Calculated properties

Rb2NaIrBr6 (P-3m1) by HLE17 (remark: doubtful) => electron effective mass 1.54 m₀
ordered In0.2Ga0.2Al0.6P (R3m, rhombohedral) by LAK => electron effective mass 0.39 m₀
BiAcKCsTe4 (P2/m, monoclinic) by r2SCAN (remark: doubtful) => electron effective mass 0.27 m₀
Hf2TeS3Cl4 (Cm, monoclinic) by rev-vdW-DF2 (remark: doubtful) => electron effective mass 0.78 m₀
HfCuInSe3 (P2_1/m, monoclinic) by r2SCAN (remark: doubtful) => electron effective mass 0.75 m₀
CuLi4NBr2 (Immm, orthorhombic) by r2SCAN (remark: doubtful) => electron effective mass 0.40 m₀
ordered Cd0.75Zn0.25S0.75Te0.25 (Cm, monoclinic) by LDA (remark: doubtful: the gap is so narrow that the bands may be inverted) => electron effective mass 0.08 m₀
ordered RbMg0.5Zn0.5AuTe2 (C222, orthorhombic) by PBEsol => electron effective mass 0.22 m₀
ZrSnBr6 (R-3, rhombohedral) by rMS-RPBEl => electron effective mass 0.56 m₀
MgPb5TeSe3S2 (I4mm, tetragonal) by N12 => electron effective mass 0.14 m₀
Sb4O7 (P-1, triclinic) by GAM => electron effective mass 0.92 m₀
ordered In0.25Ga0.75P0.75Sb0.25 (P3m1, trigonal) by HSE06 (remark: doubtful: the gap is so narrow that the bands may be inverted) => electron effective mass 0.18 m₀
ordered Hf0.25Zr0.5Ti0.25S2 (Pm, monoclinic) by rVV10 (remark: doubtful) => electron effective mass 0.78 m₀
Ca2Sr2SO3 (Imm2, orthorhombic) by vdW-DF-C09 => electron effective mass 0.47 m₀
CdAlCl4 (P-1), sheet, 1 layer by HSE06+D3 => electron effective mass 0.90 m₀
NiPt2Ti3Si3 (Imm2, orthorhombic) by r2SCAN => electron effective mass 1.52 m₀
PbGaIO6 (P312, trigonal) by PBEsol => electron effective mass 0.48 m₀
ordered SrS0.8Se0.2 (C2/m, monoclinic) by TM (remark: doubtful) => electron effective mass 0.41 m₀
H4NI phase III, nanosheet, number of layers: 1 by LDA => electron effective mass 0.52 m₀
Ga2Cs2As2O (C2/m, monoclinic) by HISS+SOC => electron effective mass 0.29 m₀
Al3GaTi2O10 (Cm) by PBEsol => electron effective mass 2.50 m₀
ordered GeSe0.75Te0.25 (P2_1/m, monoclinic) by r2SCAN => electron effective mass 0.26 m₀
Ge4N4SO (Cm, monoclinic) by r2SCAN => electron effective mass 0.29 m₀
AgYCa2Se4 (P2/m, monoclinic) by vdW-DF => electron effective mass 0.50 m₀